First-principles data

Q: What does SevenNet-l3i5 (machine-learned potential) give for Ge1 Si7 [R3]?
A: The volume is 18.9 Å³ per atom.

Task: estimate the RPBE result for the (100) surface of In3PAsSb [Imm2] (11.1 Å film).
Answer: ionization potential 4.57 eV

Q: What does PBE+D3(BJ) give for Hf1 S2 Se2 Ti1 [Pm]?
A: The ΔHf is -1.38 eV per atom.

Q: What does MACE-MPA-0 (machine-learned potential) give for the (010) surface of Bi1 F2 N2 V1 [Cmmm] (film thickness 15.1 Å)?
A: The γ_surf is 0.11 J/m^2.

Task: estimate the SevenNet-0 (machine-learned potential) result for Cd3 S4 Se2 Zn3 [P3m1].
Answer: VRH shear modulus G 18.55 GPa, polycrystalline Young's modulus (Hill) 50.08 GPa, elastic stiffness constant C11 80.75 GPa, elastic stiffness constant C12 45.57 GPa, elastic stiffness constant C13 37.78 GPa and elastic stiffness constant C33 97.32 GPa

Q: What does SCAN give for bismuth incorporated on the tellurium sublattice (BiTe) (next to 3 Mo) in Mo1 Se2 Te2 W1 [P3m1] (1 in every 8 substituted)?
A: The computed widest band gap in the vicinity of the Fermi level is 0.457 eV and the computed electronic gap between occupied and empty levels is 0.000 eV.

Task: estimate the PET-MAD-S 1.6 (machine-learned potential) result for In2GaAs3 [P3m1].
Answer: ΔHf -0.38 eV per atom

Q: What does DFT-PBE give for the (010) surface of Au1 Br3 Rb1 [C2/m] (film thickness 7.5 Å)?
A: The ionization potential is 6.51 eV.

Task: estimate the DFT (LDA) result for a neutral Si vacancy (next to 2 C) in Si2CGe [Pmm2] (32-atom cell, from the pure elements) (remark: doubtful: it includes the strain energy of another functional's geometry).
Answer: formation energy 1.68 eV

Q: What does DFT-PBE give for In1 O7 Sc1 Si2 [C2]?
A: The total (electronic + ionic) dielectric constant is 10.0.

Task: estimate the DFT-PBEsol result for a nanosheet of Mo1 Te4 W1.
Answer: electron affinity (EA) 3.67 eV

Q: What does DFT-PBEsol give for the (11-20) surface of Mg4S2SeTe [P3m1] (4.2 Å film)?
A: The average nearest-neighbor distance is 2.433 Å, the film thickness t from the outermost nuclear positions is 3.115 Å and the shortest interatomic distance d_min is 2.371 Å.